V₈Ga₄BC₃ [R3m] was studied in PBEsol, where its heat of formation equals -0.52 eV per atom.

Within r2SCAN, Na₄MgSi₂Se₆ [C2] is found to have a heat of formation of -1.14 eV per atom.

HfTi₇Ta₄Fe₄ [C2/m] was studied in PBEsol (remark: doubtful: it relaxed to a cell whose proportions differ from the given one's by over 8%), where its heat of formation equals -0.13 eV per atom.

Within SevenNet-0 (machine-learned potential), Ta2Nb4VN7 [P-6m2] is found to have a heat of formation of -0.96 eV per atom.

TmHg [Pm-3m] was studied in PBEsol, where its heat of formation equals -0.66 eV per atom.

Within HSE06, RbCdBiBr₂Cl₄ [C2] is found to have a heat of formation of -1.30 eV per atom.

YScTa₂Ir₄Sb₂P₂ [Pm] was studied in PBEsol, where its heat of formation equals -0.72 eV per atom.

Within rMS-RPBEl, Zr₃NbCu₂ [P4/mmm] (remark: doubtful: it includes the strain energy of another functional's geometry) is found to have a heat of formation of -0.05 eV per atom.